Computed values

Compound & Space group & Case & Method & Result \\
\hline
HfO$_5$C$_2$ & C2/c, no. 15 & - & r2SCAN+rVV10 & calculated VBM–CBM gap 3.4 eV \\
Ni-Pd compound NiPd$_5$ & P$\bar{3}$m1, no. 164 & double counting: fixed, bands: pbesol, kelvin: 600 & PBEsol+DMFT at 600 K with a fixed double counting, paramagnetic & DMFT-calculated electronic gap of the paramagnet 0.0 eV; correlation-induced mass enhancement calculated with DMFT 1.50; coefficient of the T-linear electronic heat capacity per formula unit in DMFT 50.3 mJ/(mol K²); largest long-lived local moment of the paramagnet along a single axis from dynamical mean-field theory 0.67 μB; maximum instantaneous local moment along a single axis (DMFT) 1.09 μB \\
AlBiSe$_2$F$_4$ & P2$_1$/c, no. 14 & - & r2SCAN+rVV10 & crystal density 5.67 g cm⁻³; ΔE vs. competing phases 61 meV per atom; cohesion energy 4.33 eV atom⁻¹ \\
ThTcSi (thorium technetium silicide) & P4/nmm, no. 129 & - & DFT-r2SCAN & cell volume per atom 21 Å³ per atom \\